compound	system	functional	remark	l = 0 component of the spin population in the atom's PAW augmentation sphere [electrons]	p-electron spin moment of the atom within its PAW sphere [electrons]	d spin density integrated over the atom's PAW sphere [electrons]
amorphous oxide with a metal composition of In:Ga:Zn = 1:1:2	In atom (neighbours O at 2.07, 2.11, 2.14, 2.15 and 2.35 Å; nearest metal Zn at 3.04 Å; 4.22 Å from the defect) at an O vacancy holding one H (charge 0; as H on metal; the missing O was bonded to 1 In, 1 Ga and 1 Zn; nearest metals In at 2.0 Å, Zn at 2.2 Å, Ga at 2.4 Å, Zn at 3.1 Å and Zn at 3.2 Å)	HSE06 on r²SCAN geometries	a learned potential made the glass; it may ionize in a larger cell; this form is never the stable one in HSE06	0.005	0.003	0.002